Computed values

LDA run on FeNiB2 (Pmn21), (010) surface, 20.8 Å film (remark: doubtful) finished: density of states within about 0.2 eV of the Fermi energy = 0.574 states/eV per atom
PBEsol run on In2TeS, sheet (remark: doubtful) finished: conduction band minimum below the vacuum level = 3.99 eV
LDA run on Hf2ZrS3Se3 (Cm) (remark: doubtful: it includes the strain energy of another functional's geometry) finished: enthalpy of formation = -1.51 eV/atom
r²SCAN run on HfTaC₂ (R-3m), (11-20) surface, 4.8 Å thick film finished: WF = 3.86 eV
PBE run on Li5Bi (R32), (10-10) surface, 6.1 Å film finished: WF = 2.92 eV
PBEsol run on Ge₂Si₃ (Imm2), neutral vacancy on the Si sublattice (site 3 of 6), 30-atom simulation cell, Ge-rich chemical potentials (remark: doubtful: it includes the strain energy of another functional's geometry) finished: formation energy E_f = 3.24 eV
SevenNet-0+D3(BJ) (machine-learned potential) run on CdZnS2 (P3m1), (11-20) surface, 3.9 Å film finished: specific surface energy = 0.48 J/m^2
PBE run on MgCd2Zn2O5 (R3m), Cu substituting for Cd (site 1 of 2), 1 in 6 finished: lattice constant a = 3.361 Å, c-axis lattice parameter = 42.13 Å, doped-site bond distance d_avg, averaged over the 4 nearest neighbours = 1.989 Å, ΔV/V (per-atom volumes) = -2.485 %